* orthorhombic GdTaON2 (No. 33): r2SCAN net magnetization 0.0 μB per atom